First-principles data

## Ba5Se4Te [I4/m, tetragonal], same cell size and shape as Sr5Se4Te
DFT (PBEsol) results
stiffness matrix element C33: 177.3 GPa
stiffness matrix element C44: 9.34 GPa
isotropic Poisson ratio (VRH): 0.341
longitudinal sound speed in the polycrystalline material: 4.227 km s⁻¹
speed of sound (shear waves, polycrystal): 2.077 km s⁻¹
elastic Debye temperature θD: 220.7 K

## TaGa2O4 [Imma, orthorhombic]
SevenNet-0 (machine-learned potential) results
remark: doubtful: it relaxed to a cell whose proportions differ from the given one's by over 8%
atomic volume: 16 Å3/atom

## Ca3NbN3 [Cmcm, orthorhombic]
DFT (PBEsol) results
remark: doubtful
directional harmonic mean hole mass ⟨1/mh*⟩⁻¹: 0.504 m_e

## Ti2SnMoS8 [Pmm2]
r2SCAN+rVV10 results
density ρ: 3.887 g/cm^3
mean NN distance: 2.449 Å
lattice constant a: 3.351 Å
unit-cell parameter b: 12.10 Å
lattice constant c: 5.974 Å
mean Sn-site bond distance (CN = 6): 2.590 Å

## SrIr3Ga2 [P6/mmm, hexagonal], +2.25% [1-100]/[11-20] shear strain
SG4 results
remark: doubtful
near-Fermi-level density of states (DOS, window half-width ≈ 0.2 eV): 0.527 states/eV per atom

## Mo3P2 [P4/mbm, tetragonal]
WC results
theoretical energy band gap: 0.0 eV

## TaNbO4 [Pmn21, orthorhombic], at a pressure of 5 GPa
r2SCAN meta-GGA results
theoretical energy band gap: 0.0 eV

## Hf2TaS5Te [P3m1, trigonal]
HSE06+D3(BJ) results
remark: doubtful: it includes the strain energy of another functional's geometry
formation energy from the elements: -1.4 eV per atom

## CrAgNi2 [F222, orthorhombic]
PBEsol+DMFT results
largest screened d-shell local moment in the paramagnetic phase: 3.809 μB
largest instantaneous d-shell magnetic moment: 3.994 μB

## Hf6MoCu [Pmmm], on the lattice of Ti6MoCu
r2SCAN meta-GGA results
bulk modulus B0: 242 GPa

## Ag7In [Pmmm, orthorhombic]
HSE06 hybrid DFT results
remark: doubtful: it includes the strain energy of another functional's geometry
formation energy from the elements: 0.0 eV per atom

## AlPd6Te [P4/mmm, tetragonal]
r2SCAN meta-GGA results
atomic volume: 16 Å3/atom